Relaxed structures from a DFT study of the reaction Zr-O + NH3 → Zr-NH2 + H-O of one molecule with one Zr-O bond in amorphous Zr2Al2O7

They can include metastable forms, forms that only their symmetry keeps from distorting, and reference structures, such as a clean host or a free molecule. Many lattices were held, and may come from another functional. Learned potentials proposed many of the starting structures, and made any amorphous part.

A cell of the film with the gas or its products, at a minimum along the reaction's path (20 Al, 3 H, 1 N, 70 O and 20 Zr atoms), relaxed in r2SCAN+rVV10:
114
Lattice="10.7148 -0.112 -0.1172 -0.1106 10.9551 0.1812 -0.1167 0.1838 10.5795" pbc="T T T"
O 9.436 2.386 0.056
O 4.966 0.818 0.151
O 8.912 7.228 0.194
O 7.817 10.562 0.217
Zr 9.891 0.257 0.411
O 1.447 7.598 0.406
O 6.882 5.363 0.574
O 9.456 4.956 0.9
Zr 3.072 0.333 0.982
O 3.639 9.055 1.002
O 2.727 5.217 1.266
O 1.077 0.039 1.418
O 0.844 3.234 1.357
Al 5.29 5.064 1.367
Al 8.182 6.156 1.513
O 7.561 2.98 1.606
O 4.716 6.666 1.67
Zr 5.493 8.483 1.835
H 10.522 7.42 1.961
O 9.64 9.351 1.975
Zr 9.607 3.242 2.132
Zr 2.631 7.129 2.182
O 9.739 1.128 2.283
O 3.255 2.309 2.331
H -0.068 5.896 2.303
O 7.419 7.536 2.453
N 0.32 6.797 2.572
Zr 2.168 3.95 2.797
Al 0.51 9.837 2.812
O 5.259 4.242 2.898
O 6.434 9.861 2.983
O 8.174 5.06 3.082
O 3.238 10.902 3.206
O 1.782 8.763 3.289
O 5.695 1.487 3.545
Zr 6.786 3.229 3.477
O 0.192 4.339 3.538
Zr 8.346 9.042 3.534
H 0.16 6.899 3.572
Al 3.906 1.478 3.739
O 4.238 8.11 3.653
O 2.506 5.83 3.815
Al 9.562 0.915 4.037
O 8.975 2.641 4.094
O 10.505 10.243 4.217
Al 3.143 9.479 4.252
Al 6.209 10.937 4.427
O 8.037 10.921 4.526
Al 8.221 5.964 4.561
O 9.221 7.449 4.605
O 1.912 2.921 4.718
O 6.543 6.115 5.126
O 4.694 10.042 5.083
O 7.196 8.761 5.348
Zr 0.016 3.596 5.394
O 10.573 1.202 5.547
O 3.813 1.508 5.509
Zr 5.378 7.835 5.46
O 6.863 3.409 5.586
Al 2.402 6.023 5.591
O 9.332 5.25 5.766
O 3.878 4.798 5.884
O 2.164 9.839 5.867
O 6.435 0.615 6.008
Al 0.474 10.537 5.966
O 1.097 7.321 6.053
Al 10.091 7.301 6.202
O 3.485 7.409 6.188
O 1.358 4.756 6.347
Zr 2.894 3.117 6.629
Zr 5.735 4.827 6.639
O 9.891 9.158 6.679
Al 2.262 8.382 7.041
Zr 7.557 9.911 7.017
Zr 4.411 10.962 7.029
O 9.312 3.018 7.071
O 5.557 9.142 7.096
Zr 7.21 2.174 7.257
Al 10.277 1.467 7.421
O 8.68 0.627 7.516
O 5.203 2.946 7.478
Al 9.063 4.865 7.508
O 5.665 6.625 7.516
O 1.127 2.558 7.727
O 0.685 10.984 7.734
O 9.661 6.646 7.827
O 3.368 1.317 7.999
O 7.37 4.461 8.048
O 6.073 0.234 8.335
O 3.482 9.224 8.282
Al -0.101 9.573 8.449
O 3.224 4.177 8.529
O 1.142 8.323 8.545
O 7.555 8.657 8.511
Al 1.8 0.995 8.816
Zr 5.265 8.055 8.804
O 9.639 4.58 9.161
O 0.037 1.34 9.428
Zr 4.384 2.714 9.42
O 6.754 2.377 9.495
O 3.582 7.088 9.603
O 1.247 5.32 9.714
Zr 10.518 6.638 9.769
O 9.733 9.622 9.781
Al 2.488 8.758 9.933
Al 6.428 0.669 10.007
Zr 0.495 3.391 9.963
Al 3.042 5.394 9.956
O 2.067 10.534 10.008
O 2.411 2.148 10.192
Zr 7.839 4.028 10.207
Al 8.055 8.957 10.195
O 4.544 4.387 10.551
O 6.208 8.64 10.564

A cell of the film after the reaction (20 Al, 3 H, 1 N, 70 O and 20 Zr atoms), relaxed in r2SCAN+rVV10:
114
Lattice="10.7148 -0.112 -0.1172 -0.1106 10.9551 0.1812 -0.1167 0.1838 10.5795" pbc="T T T"
O 4.579 4.204 0.044
O 9.479 2.403 0.063
O 7.853 10.627 0.144
O 4.912 0.763 0.165
O 8.836 7.235 0.2
O 1.336 7.727 0.372
Zr 9.928 0.227 0.489
H 0.759 8.502 0.543
O 6.882 5.317 0.568
O 9.48 5.02 0.839
Zr 2.995 0.231 1.018
O 3.608 9.018 1.028
O 0.881 3.281 1.322
O 2.632 5.327 1.315
Al 5.315 5.049 1.399
Al 8.156 6.156 1.52
O 7.62 2.951 1.607
O 0.94 10.567 1.623
O 4.722 6.641 1.708
H 10.456 6.603 1.95
Zr 5.496 8.465 1.861
O 9.384 9.46 1.917
Zr 9.666 3.303 2.119
O 9.982 1.205 2.287
O 3.227 2.342 2.357
Zr 2.661 7.168 2.356
O 7.373 7.49 2.491
N 0.307 7.323 2.654
Zr 2.156 3.985 2.803
Al 0.372 9.303 2.798
O 5.319 4.215 2.921
O 6.408 9.853 2.989
O 8.204 5.043 3.058
O 3.328 10.925 3.208
O 1.936 8.791 3.434
Zr 6.843 3.177 3.489
O 0.21 4.408 3.54
O 5.716 1.483 3.555
H 0.216 6.937 3.593
Zr 8.316 9.02 3.564
Al 3.93 1.518 3.738
O 4.3 8.104 3.707
O 2.528 5.835 3.886
Al 9.618 0.868 3.973
O 9.014 2.627 4.059
O 10.431 10.03 4.184
O 8.152 0.005 4.259
Al 3.215 9.55 4.307
Al 6.227 10.928 4.439
Al 8.214 5.93 4.554
O 1.907 2.937 4.737
O 9.143 7.424 4.69
O 4.725 10.048 5.136
O 6.543 6.098 5.151
Zr 0.012 3.571 5.373
O 7.159 8.821 5.359
O 10.59 1.119 5.491
O 3.83 1.524 5.518
Zr 5.387 7.817 5.497
O 6.844 3.363 5.601
O 9.311 5.156 5.729
Al 2.378 6.011 5.661
O 2.187 9.863 5.905
Al 0.448 10.458 5.922
O 6.458 0.601 6.019
O 3.851 4.8 5.972
O 1.078 7.319 6.059
Al 10.071 7.297 6.221
O 3.488 7.394 6.226
O 1.323 4.738 6.39
Zr 5.737 4.798 6.649
Zr 2.875 3.099 6.661
O 9.86 9.119 6.72
O 9.304 2.95 7.04
Al 2.264 8.388 7.031
O 5.574 9.123 7.141
Zr 7.565 9.89 7.061
Zr 4.419 10.964 7.051
Zr 7.186 2.138 7.287
Al 10.274 1.409 7.401
O 8.674 0.599 7.536
O 5.158 2.964 7.538
Al 9.039 4.775 7.454
O 5.672 6.583 7.569
O 1.102 2.514 7.729
O 0.658 10.957 7.714
O 9.58 6.573 7.802
O 3.349 1.3 8.017
O 7.365 4.393 8.042
O 6.072 0.263 8.336
O 3.526 9.214 8.297
O 1.178 8.314 8.506
Al -0.077 9.543 8.466
O 3.087 4.113 8.641
O 7.556 8.653 8.564
Al 1.778 0.941 8.814
Zr 5.293 8.036 8.834
O 9.628 4.512 9.112
O 0.034 1.289 9.448
O 6.694 2.372 9.545
Zr 4.324 2.693 9.487
Zr 10.309 6.481 9.747
O 3.541 7.097 9.65
O 1.191 5.369 9.769
O 9.79 9.544 9.822
Zr 0.535 3.358 9.93
Al 2.544 8.736 9.866
Al 6.389 0.653 10.031
Al 2.986 5.411 10.034
O 2.054 10.474 9.98
O 2.367 2.056 10.237
Zr 7.836 3.961 10.215
Al 8.066 9.008 10.25
O 6.194 8.713 10.589

A cell of the film with the gas or its products, at a minimum along the reaction's path (20 Al, 3 H, 1 N, 70 O and 20 Zr atoms), relaxed in r2SCAN+rVV10:
114
Lattice="10.7148 -0.112 -0.1172 -0.1106 10.9551 0.1812 -0.1167 0.1838 10.5795" pbc="T T T"
O 9.425 2.408 0.066
O 8.913 7.245 0.116
O 4.951 0.841 0.163
O 7.791 10.593 0.229
Zr 9.864 0.291 0.428
O 1.393 7.584 0.534
O 6.997 5.431 0.646
O 9.503 4.936 0.848
Zr 3.055 0.351 1.002
O 3.635 9.045 1.025
O 2.732 5.241 1.291
O 1.064 0.032 1.417
O 0.856 3.226 1.382
Al 5.412 5.093 1.383
O 7.553 2.995 1.612
Al 8.403 6.243 1.614
O 4.767 6.677 1.684
Zr 5.546 8.522 1.845
H 0.06 7.337 1.853
O 9.584 9.43 1.979
Zr 9.601 3.271 2.135
Zr 2.775 7.13 2.171
O 9.767 1.174 2.3
O 3.25 2.303 2.347
N 10.228 6.761 2.468
O 7.405 7.588 2.468
Zr 2.164 3.949 2.803
H -0.059 5.965 2.817
Al 0.488 9.82 2.798
O 5.269 4.261 2.906
O 6.421 9.924 2.973
O 8.153 5.05 3.124
O 3.161 10.892 3.229
H 10.356 7.282 3.333
O 1.732 8.688 3.274
Zr 6.78 3.22 3.488
O 0.19 4.392 3.53
O 5.664 1.485 3.572
O 4.235 8.127 3.648
Zr 8.326 9.084 3.555
Al 3.878 1.457 3.76
O 2.397 5.906 3.791
Al 9.568 0.939 4.04
O 8.983 2.668 4.106
O 10.488 10.226 4.223
O 8.136 0.023 4.337
Al 3.085 9.458 4.266
Al 6.192 10.934 4.461
Al 8.185 5.965 4.598
O 1.892 2.957 4.717
O 9.09 7.507 4.747
O 4.636 10.063 5.095
O 6.517 6.163 5.17
O 7.093 8.894 5.328
Zr -0.01 3.623 5.394
O 3.765 1.527 5.529
Zr 5.341 7.865 5.487
O 10.569 1.209 5.555
O 6.84 3.447 5.595
Al 2.341 6.065 5.586
O 9.323 5.235 5.759
O 3.843 4.838 5.866
O 2.12 9.841 5.875
O 6.402 0.642 6.025
Al 0.447 10.548 5.981
O 1.048 7.349 6.107
O 3.432 7.45 6.164
Al 10.049 7.359 6.257
O 1.336 4.781 6.353
Zr 2.871 3.152 6.64
Zr 5.695 4.854 6.655
O 9.87 9.198 6.725
Zr 7.52 9.959 7.049
Zr 4.378 10.987 7.042
O 9.294 3.028 7.063
Al 2.227 8.403 7.075
O 5.515 9.168 7.122
Zr 7.194 2.212 7.269
Al 10.268 1.49 7.434
O 8.661 0.66 7.531
O 5.181 2.972 7.48
Al 9.042 4.87 7.494
O 5.584 6.648 7.546
O 1.118 2.586 7.733
O 9.609 6.65 7.836
O 0.687 11.003 7.752
O 3.362 1.346 8.024
O 7.352 4.492 8.049
O 6.062 0.254 8.346
O 3.435 9.232 8.296
O 3.24 4.215 8.549
O 7.523 8.678 8.511
Al -0.109 9.611 8.491
O 1.102 8.323 8.614
Al 1.795 1.015 8.836
Zr 5.225 8.092 8.829
O 9.649 4.578 9.129
O 0.036 1.366 9.439
Zr 4.388 2.748 9.438
O 6.733 2.416 9.501
O 1.259 5.32 9.743
O 3.537 7.127 9.665
Zr 10.477 6.599 9.763
O 9.7 9.693 9.795
Al 6.416 0.708 10.017
Zr 0.487 3.406 9.987
Al 3.053 5.412 9.989
Al 2.439 8.755 9.994
O 2.055 10.544 10.029
O 2.409 2.173 10.208
Zr 7.837 4.09 10.225
Al 8.045 8.984 10.19
O 4.598 4.445 10.567
O 6.197 8.675 10.565

A cell of the film after the reaction (20 Al, 3 H, 1 N, 70 O and 20 Zr atoms), relaxed in r2SCAN+rVV10:
114
Lattice="10.7148 -0.112 -0.1172 -0.1106 10.9551 0.1812 -0.1167 0.1838 10.5795" pbc="T T T"
O 9.473 2.451 0.095
O 7.822 10.663 0.138
O 4.908 0.793 0.162
O 8.904 7.445 0.298
Zr 9.896 0.326 0.419
O 1.37 7.556 0.578
O 7.049 5.441 0.652
O 9.589 5.106 0.9
Zr 2.972 0.27 1.019
O 3.618 9.023 1.017
O 2.782 5.21 1.295
H 9.331 8.659 1.257
O 0.877 3.254 1.378
Al 5.446 5.098 1.376
O 7.608 3.023 1.623
O 4.812 6.69 1.636
Al 8.383 6.287 1.687
O 0.907 10.696 1.653
O 9.393 9.503 1.816
Zr 5.569 8.564 1.852
H -0.05 7.293 1.99
Zr 9.651 3.333 2.161
Zr 2.84 7.102 2.179
O 9.846 1.193 2.283
O 3.248 2.289 2.367
O 7.345 7.556 2.534
N 10.16 7.389 2.742
Zr 2.176 3.946 2.829
Al 0.398 9.371 2.776
O 5.329 4.257 2.897
O 6.496 9.935 2.931
O 8.222 5.058 3.148
O 3.246 10.862 3.203
O 1.882 8.614 3.309
Zr 6.811 3.189 3.506
O 5.724 1.457 3.566
O 0.218 4.404 3.574
H -0.103 6.907 3.556
O 4.326 8.102 3.648
Al 3.935 1.429 3.74
Zr 8.394 8.92 3.664
O 2.458 5.874 3.807
Al 9.584 0.887 3.99
O 8.998 2.634 4.092
O 10.433 10.036 4.153
Al 3.139 9.449 4.264
Al 6.245 10.876 4.443
O 8.086 10.896 4.557
O 1.912 2.937 4.735
Al 8.205 5.869 4.685
O 8.983 7.421 4.974
O 4.657 10.054 5.093
O 6.519 6.097 5.2
O 7.039 8.893 5.27
Zr 0.017 3.574 5.412
O 10.586 1.123 5.492
O 3.812 1.522 5.512
Zr 5.341 7.8 5.488
O 6.855 3.408 5.614
Al 2.348 6.042 5.601
O 9.351 5.131 5.815
O 3.86 4.828 5.914
O 2.124 9.819 5.854
Al 0.426 10.464 5.923
O 6.432 0.612 6.011
O 1.048 7.319 6.132
O 3.433 7.44 6.157
O 1.354 4.753 6.369
Al 10.063 7.319 6.361
Zr 2.891 3.121 6.639
Zr 5.714 4.819 6.695
O 9.88 9.162 6.746
Zr 7.543 9.928 7.003
Zr 4.397 10.971 7.024
O 9.302 2.962 7.104
Al 2.234 8.395 7.073
O 5.533 9.142 7.11
Zr 7.199 2.162 7.289
Al 10.281 1.427 7.408
O 8.671 0.607 7.513
O 5.181 2.956 7.514
Al 9.068 4.811 7.544
O 5.57 6.615 7.573
O 1.122 2.542 7.681
O 0.69 10.978 7.72
O 9.615 6.601 7.924
O 3.368 1.321 8.019
O 7.371 4.456 8.079
O 6.068 0.273 8.327
O 3.451 9.228 8.283
O 7.526 8.627 8.465
Al -0.074 9.595 8.502
O 3.183 4.157 8.606
O 1.126 8.306 8.619
Al 1.799 0.978 8.809
Zr 5.212 8.087 8.824
O 9.653 4.546 9.19
O 0.041 1.365 9.419
O 6.716 2.409 9.54
Zr 4.37 2.715 9.472
O 3.522 7.118 9.664
O 1.259 5.338 9.767
O 9.693 9.706 9.767
Zr 10.459 6.55 9.878
Al 6.377 0.694 10.018
Zr 0.535 3.396 9.975
Al 3.066 5.4 10.005
Al 2.426 8.719 10.002
O 2.012 10.501 10.008
Al 7.992 9.069 10.102
O 2.38 2.114 10.221
Zr 7.836 4.053 10.249
O 4.648 4.444 10.55
O 6.178 8.77 10.536

A cell of the film after the reaction (20 Al, 3 H, 1 N, 70 O and 20 Zr atoms), relaxed in r2SCAN+rVV10:
114
Lattice="10.6867 0.0143 -0.0203 0.0135 10.9245 -0.0034 -0.0197 -0.003 10.4677" pbc="T T T"
O 8.782 0.028 -0.002
O 7.746 4.416 0.012
O 7.629 7.837 0.146
Zr 2.82 7.705 0.324
O 5.907 10.482 0.338
O 0.681 0.676 0.52
O 1.933 5.758 0.699
O 9.602 6.135 0.781
O 9.042 2.351 0.88
Al 9.641 4.177 0.978
O 3.15 3.067 1.44
Zr 6.922 3.023 1.507
O 5.363 4.667 1.541
Zr 5.634 6.657 1.512
O 4.438 8.314 1.733
O 7.714 9.643 1.776
Zr 9.234 0.407 1.937
Zr 2.143 1.187 1.913
Zr 8.833 7.826 1.925
O 10.201 9.409 1.952
Al 6.184 10.679 2.148
O 7.26 1.152 2.215
O 0.353 4.317 2.207
O 2.014 7.589 2.281
Al 1.123 5.946 2.399
O 2.168 10.15 2.432
O 7.323 6.513 2.522
N 8.584 4.124 2.6
O 4.339 0.404 2.736
Al 0.943 8.882 2.77
O 0.301 1.668 2.895
H 8.959 4.997 2.967
Zr 4.073 4.174 3.054
O 5.583 2.71 3.202
H 8.987 3.393 3.194
O 10.443 6.995 3.199
H 7.421 4.46 3.372
O 4.559 6.211 3.396
Zr 3.871 9.329 3.405
Al 0.919 3.295 3.528
O 5.93 9.667 3.63
O 2.564 2.436 3.708
O 2.075 5.063 3.806
O 8.179 8.09 3.999
O 8.673 10.715 4.095
O 6.804 4.715 4.154
Al 7.365 6.43 4.324
O 0.917 9.018 4.482
Zr 4.156 1.451 4.652
Al 7.364 9.583 4.787
Al 6.465 3.12 4.923
O 8.507 2.53 4.966
O 4.6 3.603 5.128
Al 4.449 6.686 5.104
O 0.373 3.773 5.197
Zr 9.943 7.791 5.175
O 3.867 8.318 5.175
O 3.192 10.629 5.216
Al 9.251 0.913 5.295
O 6.036 1.434 5.484
O 8.697 5.985 5.503
Al 1.691 5.247 5.635
O 6.154 6.716 5.622
O 0.37 0.703 5.66
Al 1.358 10.074 5.826
O 3.415 5.695 6.096
O 0.687 6.612 6.116
Zr 9.133 4.024 6.215
O 6.028 9.827 6.165
O 8.212 8.713 6.282
O 3.112 2.019 6.423
O 6.997 3.921 6.475
O 10.624 9.145 6.613
O 8.455 0.289 6.713
Al 4.09 9.524 6.701
Zr 1.145 2.236 6.81
Al 6.914 5.732 6.967
Zr 3.935 3.803 7.124
O 1.811 4.221 7.213
O 2.278 9.567 7.344
Zr 6.496 0.723 7.383
Al 6.649 8.554 7.353
O 9.941 2.736 7.485
O 4.858 8.146 7.637
Al 9.136 9.732 7.631
O 5.352 2.473 7.87
O 5.372 5.233 7.944
O 8.332 4.93 8.013
Zr 0.832 7.756 8.041
O 4.721 10.797 8.045
O 7.156 7.053 8.105
Al 4.424 6.687 8.477
O 7.348 9.798 8.528
O 1.332 1.64 8.648
O 9.54 8.172 8.573
O 10.385 10.738 8.553
O 7.794 1.888 8.695
O 0.068 5.98 8.7
O 2.628 6.694 8.715
Zr 6.815 3.584 8.808
O 3.355 3.819 9.206
Zr 1.508 4.766 9.448
Zr 8.779 6.485 9.359
Zr 1.591 10.614 9.415
Zr 9.816 1.656 9.457
Al 4.516 10.697 9.788
O 1.1 8.58 9.915
O 3.326 9.475 9.95
O 10.662 3.644 10.023
O 4.657 6.771 10.204
O 3.335 1.011 10.36
O 5.688 2.6 10.431
Al 3.938 2.701 10.396
Al 7.485 9.701 10.362

A cell of the film with the gas or its products, at a minimum along the reaction's path (20 Al, 3 H, 1 N, 70 O and 20 Zr atoms), relaxed in r2SCAN+rVV10:
114
Lattice="10.9056 -0.0565 -0.1702 -0.058 10.5838 0.0321 -0.1712 0.032 10.5591" pbc="T T T"
O 9.041 2.67 -0.112
O 3.354 5.033 0.127
Zr 4.012 7.033 0.135
O 5.967 6.332 0.238
Al 2.279 9.495 0.19
Zr 9.94 5.442 0.305
O 6.116 3.735 0.453
O 0.569 4.016 0.685
O 4.034 9.066 0.74
O 8.692 7.088 0.848
O 9.199 0.069 1.085
Zr 6.935 10.158 1.228
O 2.302 6.947 1.313
Zr 10.429 2.444 1.416
Zr 4.873 2.182 1.467
Al 6.073 5.129 1.617
O 7.289 1.799 1.657
O 3.187 1.03 1.824
Zr 2.071 4.944 1.786
O 6.445 8.317 1.993
O 2 9.452 2.028
O 9.199 3.892 2.229
O 5.402 0.266 2.276
O 3.349 3.445 2.369
O 0.116 6.012 2.391
O 4.684 5.98 2.354
Al 3.776 9.898 2.443
O 0.393 0.855 2.489
Zr 8.384 7.717 2.743
Zr 1.214 7.841 2.812
O 10.287 8.722 2.817
Al 9.747 10.459 2.847
O 7.207 5.879 2.856
O 5.789 3.57 2.967
O 8.036 9.858 3.139
O 0.811 3.388 3.168
Al 5.459 7.346 3.289
Zr 2.086 1.613 3.431
Zr 7.585 2.587 3.479
O 4.068 8.445 3.588
O 9.403 1.471 3.797
O 2.574 5.744 3.751
Zr 10.348 4.606 3.925
Zr 4.16 4.397 4.207
O 3.306 0.11 4.261
O 9.314 6.576 4.312
O 6.861 7.915 4.397
O 6.676 1.215 4.647
O 8.449 4.012 4.701
O 3.279 2.638 4.758
O 1.457 8.017 4.834
O 5.393 5.99 4.944
Zr 7.444 5.757 5.016
Zr 7.106 9.859 5.101
O 0.934 0.924 5.238
Al 3.541 9.139 5.239
Al 10.314 1.697 5.34
O 0.671 5.75 5.388
Al 2.35 6.467 5.416
O 9.281 9.309 5.518
Zr 4.7 1.41 5.622
O 5.51 3.373 5.664
O 5.154 9.894 5.692
O -0.077 3.422 5.826
Zr 10.587 7.535 5.878
H 8.288 8.096 6.136
O 3.163 5.064 6.208
O 3.694 7.557 6.196
N 7.966 7.221 6.535
O 9.232 1.13 6.618
Al 1.745 0.566 6.771
O 2.363 9.528 6.756
O 9.796 5.722 6.947
O 7.017 4.936 6.96
Zr 4.905 5.891 7.143
O 3.267 1.369 7.179
H 8.646 6.935 7.241
H 7.132 7.364 7.16
O 7.355 9.703 7.212
Zr 0.695 4.74 7.289
Al 9.146 9.95 7.28
Al 6.186 3.271 7.351
O 1.283 6.973 7.43
O 5.703 1.544 7.47
O 10.318 8.594 7.688
Al 3.039 8.193 7.823
O 0.655 1.38 7.921
Al 8.54 4.765 7.992
O 4.873 4.156 8.259
O 6.248 7.258 8.299
O 10.122 3.906 8.386
Al 6.267 9.015 8.409
O 4.55 9.401 8.419
Zr 9.596 1.982 8.513
O 7.609 3.051 8.451
O 1.899 3.617 8.643
O 3.781 6.636 8.609
O 9.194 0.015 8.938
Zr 4.38 0.773 8.857
Al 0.524 7.903 9.081
Al 3.49 4.024 9.339
Al 1.657 1.9 9.367
O 8.22 5.691 9.444
O 2.259 8.271 9.441
O 2.455 0.306 9.596
O 0.036 6.434 9.869
Al 7.193 7.084 10.034
O 6.992 8.949 10.025
O 3.592 2.414 10.094
O 5.972 1.117 10.217
O 0.15 1.514 10.367
Al 7.119 2.595 10.401
Al 10.116 10.406 10.393
O 0.294 9.152 10.465

A cell of the film with the gas or its products, at a minimum along the reaction's path (20 Al, 3 H, 1 N, 70 O and 20 Zr atoms), relaxed in r2SCAN+rVV10:
114
Lattice="10.9056 -0.0565 -0.1702 -0.058 10.5838 0.0321 -0.1712 0.032 10.5591" pbc="T T T"
O 9.099 2.973 -0.13
O 3.324 5.04 0.071
O 5.961 6.233 0.222
Zr 4.029 6.996 0.154
Al 2.281 9.459 0.152
O 6.08 3.674 0.447
Zr 9.903 5.276 0.398
O 0.61 3.965 0.693
O 4.05 9.075 0.673
O 9.16 0.009 0.967
O 8.778 7.02 0.991
Zr 6.91 10.149 1.164
Zr 4.867 2.108 1.426
Zr 10.432 2.446 1.442
O 2.339 6.941 1.357
O 7.389 1.796 1.638
Al 6.042 5.038 1.639
O 3.207 0.963 1.804
Zr 2.096 4.921 1.772
O 6.491 8.272 1.887
O 2.029 9.422 1.999
O 9.219 3.966 2.214
O 5.445 0.222 2.276
O 3.379 3.396 2.298
O 4.621 5.906 2.29
O 0.364 0.785 2.376
O 0.182 5.942 2.43
Al 3.813 9.834 2.432
Zr 1.14 7.856 2.743
Zr 8.366 7.773 2.819
O 10.259 8.765 2.818
Al 9.692 10.476 2.761
O 5.802 3.516 2.941
O 7.078 5.938 2.892
O 0.787 3.299 3.146
O 7.992 9.895 3.117
Al 5.505 7.181 3.279
Zr 2.043 1.474 3.41
Zr 7.57 2.544 3.535
O 4.165 8.367 3.548
O 9.442 1.512 3.719
O 2.584 5.539 3.792
Zr 10.329 4.64 3.892
Zr 4.193 4.241 4.147
O 3.311 0.005 4.202
O 9.308 6.598 4.215
O 6.862 7.866 4.433
O 6.629 1.209 4.682
O 3.187 2.559 4.711
O 8.381 4.096 4.653
O 1.523 7.998 4.733
O 5.361 5.856 4.909
Zr 7.057 9.822 5.137
O 0.911 0.824 5.215
Zr 7.494 5.9 5.169
Al 3.536 9.02 5.19
Al 10.384 1.752 5.277
Al 2.312 6.4 5.315
O 0.556 5.859 5.427
O 9.102 9.165 5.494
Zr 4.527 1.311 5.689
O 5.33 3.288 5.731
O -0.012 3.477 5.716
O 5.121 9.81 5.711
Zr 10.548 7.691 5.854
O 3.614 7.405 6.16
O 2.849 5.033 6.397
O 9.201 1.297 6.501
O 8.966 6.378 6.646
O 2.53 9.435 6.709
Al 1.464 0.234 6.874
O 6.991 4.758 6.941
Zr 4.902 5.83 7.063
Al 9.232 10.165 7.113
O 3.112 1.225 7.22
Zr 0.891 4.671 7.192
O 7.438 9.775 7.188
O 6.326 7.237 7.318
O 0.038 9.542 7.269
Al 6.145 3.167 7.395
O 5.587 1.455 7.483
O 0.727 6.859 7.617
H 8.883 7.793 7.814
O 0.583 1.582 7.85
Al 8.449 5.175 7.875
Al 3.24 8.245 7.853
O 9.935 4.192 8.008
Al 6.333 8.792 8.128
O 4.865 4.123 8.273
O 4.656 9.314 8.399
Zr 9.563 2.184 8.47
O 7.482 2.792 8.558
O 3.993 6.73 8.626
O 1.903 3.642 8.666
N 9.397 8.021 8.676
O 9.255 0.159 8.832
Zr 4.349 0.663 8.859
H 8.908 8.796 9.126
H 9.171 7.187 9.224
Al 0.458 7.824 9.177
Al 1.657 1.894 9.279
Al 3.518 3.967 9.358
O 2.24 8.197 9.385
O 2.367 0.25 9.519
O 8.148 5.755 9.5
O 6.942 8.722 9.823
O 3.56 2.343 10.067
O 0.061 6.407 10.164
O 5.928 1.057 10.275
O 0.134 1.602 10.324
Al 10.167 10.505 10.308
Al 7.15 2.59 10.391
Al 7.247 7.078 10.404
O 0.298 9.192 10.459

A cell of the film with the gas or its products, at a minimum along the reaction's path (20 Al, 3 H, 1 N, 70 O and 20 Zr atoms), relaxed in r2SCAN+rVV10:
114
Lattice="10.9056 -0.0565 -0.1702 -0.058 10.5838 0.0321 -0.1712 0.032 10.5591" pbc="T T T"
O 9.066 2.715 -0.102
O 3.393 5.012 0.122
Zr 3.99 7.033 0.072
O 5.944 6.337 0.243
Al 2.274 9.493 0.168
Zr 9.922 5.413 0.342
O 6.092 3.732 0.415
O 0.585 4.041 0.658
O 4.015 9.051 0.736
O 8.739 7.138 0.794
O 9.238 0.142 1.146
Zr 6.982 10.225 1.218
O 2.299 6.94 1.272
Zr 4.89 2.188 1.445
Zr 10.395 2.445 1.481
Al 6.069 5.104 1.602
O 3.173 1.067 1.828
O 7.281 1.844 1.764
Zr 2.069 4.942 1.765
O 6.457 8.362 1.83
O 1.962 9.496 1.972
O 9.315 4.066 2.109
O 5.39 0.273 2.247
O 3.328 3.443 2.38
O 4.697 5.991 2.361
O 0.139 6.079 2.368
Al 3.727 9.96 2.413
O 0.398 0.869 2.596
O 7.289 5.799 2.744
Zr 8.386 7.672 2.677
Zr 1.251 7.876 2.791
O 5.75 3.593 2.929
O 10.31 8.711 2.87
Al 9.743 10.458 2.935
Al 5.351 7.519 2.984
O 0.814 3.419 3.167
O 8.05 9.769 3.16
Zr 2.099 1.663 3.461
O 3.952 8.454 3.49
Zr 7.413 2.491 3.714
O 9.38 1.555 3.795
O 2.568 5.701 3.767
Zr 10.326 4.674 3.879
Zr 4.151 4.349 4.196
O 6.669 7.77 4.15
O 3.294 0.094 4.253
O 9.258 6.616 4.323
O 8.458 4.026 4.647
O 6.747 0.924 4.708
O 3.393 2.592 4.798
O 1.562 8.089 4.805
Zr 7.352 5.758 4.917
O 5.308 5.777 5.122
Al 3.442 9.079 5.2
Zr 7.157 9.516 5.163
O 0.953 1.017 5.286
Al 10.319 1.786 5.335
O 0.56 5.895 5.375
Al 2.311 6.458 5.399
O 5.809 3.135 5.485
O 9.372 9.469 5.5
Zr 4.785 1.239 5.615
O 5.126 9.724 5.676
O -0.044 3.525 5.794
Zr 10.541 7.729 5.821
O 3.672 7.501 6.186
N 7.629 7.455 6.213
O 2.893 5.025 6.326
H 6.644 7.621 6.429
O 9.29 1.252 6.668
Al 1.763 0.591 6.803
O 2.329 9.527 6.762
O 7.038 4.904 6.919
O 9.678 6.056 7.126
H 8.005 7.315 7.143
O 3.322 1.32 7.178
Zr 0.827 4.778 7.221
Zr 4.992 5.95 7.213
Al 6.232 3.21 7.275
O 7.372 9.782 7.261
Al 9.136 10.058 7.29
O 1.248 7.072 7.409
O 5.726 1.499 7.472
O 10.302 8.696 7.675
Al 2.929 8.124 7.775
O 0.716 1.418 7.986
Al 8.428 4.743 8.036
H 9.962 6.335 8.045
O 4.872 4.122 8.134
O 10.074 3.984 8.214
O 6.274 7.217 8.371
Al 6.315 8.99 8.414
O 4.585 9.363 8.433
O 7.584 3.049 8.485
Zr 9.695 2.047 8.556
O 1.898 3.657 8.639
O 3.712 6.589 8.598
Zr 4.411 0.721 8.855
O 9.21 0.098 8.969
Al 0.486 7.977 9.076
Al 3.517 4.041 9.287
Al 1.729 1.922 9.433
O 2.236 8.272 9.428
O 8.16 5.611 9.529
O 2.484 0.3 9.606
O -0.109 6.47 9.716
O 7.053 8.983 10.015
O 3.583 2.424 10.052
Al 7.187 7.096 10.057
O 5.997 1.145 10.249
O 0.201 1.547 10.437
Al 7.137 2.633 10.378
Al 10.124 10.453 10.424
O 0.276 9.18 10.456
